Calculated properties

| formula | case | functional | remark | K_VRH [GPa] | polycrystalline shear modulus in the Hill approximation [GPa] |
|---|---|---|---|---|---|
| polar orthorhombic (Pca21) ZrO2 with Si on 6.25% of the cation sites, with the dopants filling adjacent cation planes in turn, normal to the polar phase's c axis | stress-free, Zr30Si2O64 cell | HSE | not checked against measurements | 167 | 81 |
| polar orthorhombic HfO2 (space group Pca2_1) with 3.12% of the cations replaced by Gd and 1.56% of the anions replaced by F | stress-free, one quasi-random Hf31GdO63F cell | DFT-LDA | not checked against measurements | 235 | 117 |
| polar orthorhombic ZrO2 (space group Pca2_1) with 12.5% of the cations replaced by Y and 12.5% by Ta | stress-free, one quasi-random Zr24Y4Ta4O64 cell | r²SCAN+rVV10 | not checked against measurements | 196 | 103 |
| Hf0.5Zr0.5O2 in the tetragonal P42/nmc structure with Eu replacing 6.25% of the cations, charge-balanced by vacancies on 1.56% of the O sites | stress-free, one quasi-random Hf15Zr15Eu2O63 cell | r²SCAN+rVV10 | not checked against measurements | 164 | 58 |
| polar orthorhombic (space group No. 29) HfO2 co-substituted with La (6.25% of cation sites) and Y (6.25% of cation sites) plus compensating O-site vacancies (3.12% of O sites) | stress-free, one quasi-random Hf28La2Y2O62 cell | r²SCAN+rVV10 | not checked against measurements | 216 | 90 |
| polar orthorhombic Hf0.5Zr0.5O2 (Pca2₁) with N on 3.12% of anion sites, charge-compensated by vacancies on 1.56% of O sites | stress-free, one quasi-random Hf16Zr16O61N2 cell | r²SCAN | not checked against measurements | 217 | 108 |
| polar orthorhombic (space group No. 29) ZrO2 co-substituted with Y (12.5% of cation sites) and Ge (6.25% of cation sites) plus compensating O-site vacancies (3.12% of O sites) | stress-free, one quasi-random Zr26Y4Ge2O62 cell | HSE | not checked against measurements; the polar phase is strongly distorted | 182 | 82 |
| polar orthorhombic (space group No. 29) ZrO2 co-substituted with La (3.12% of cation sites) and Ga (3.12% of cation sites) plus compensating O-site vacancies (1.56% of O sites) | stress-free, one quasi-random Zr30LaGaO63 cell | DFT-LDA | not checked against measurements | 195 | 100 |
| monoclinic (P21/c) ZrO2 with Ga on 6.25% of the cation sites, Sc on 6.25% of the cation sites and compensating vacancies on 3.12% of the O sites | stress-free, one quasi-random Zr28Ga2Sc2O62 cell | r²SCAN+rVV10 | not checked against measurements | 175 | 85 |
| Mg-substituted polar orthorhombic ZrO2 with Mg on 9.38% of cation sites and 4.69% of the O sites vacant to compensate it | stress-free, one quasi-random Zr29Mg3O61 cell | r²SCAN+rVV10 | not checked against measurements; a more distorted form of the stress-free polar phase is lower | 185 | 84 |
| ZrO2, tetragonal, S.G. P42/nmc, cation sites 3.12% Zn and 3.12% W | stress-free, one quasi-random Zr30ZnWO64 cell | r²SCAN+rVV10 | not checked against measurements | 178 | 64 |
| polar orthorhombic Hf0.5Zr0.5O2 (space group Pca2_1) with 12.5% of the cations replaced by Lu and 12.5% by Nb | stress-free, one quasi-random Hf12Zr12Lu4Nb4O64 cell | GGA-PBEsol | not checked against measurements | 198 | 102 |